compound	system	functional	remark	segregation energy from the ninth atomic layer to the sixth atomic layer (negative if favourable) [eV]	segregation energy from the ninth atomic layer to the top atomic layer, with that site's H gone to the gas as ½ H2 (negative if favourable) [eV]
hydrogen-terminated Si(001)-2×1 surface with an in-plane strain of +1.5%	neutral Sb atom on Si's site, simulation cell of area 2.44 nm²	rev-vdW-DF2//r2SCAN+rVV10	r2SCAN+rVV10 missed its lab check; a state is metallic, and so sensitive to the k-mesh	-0.01	-1.21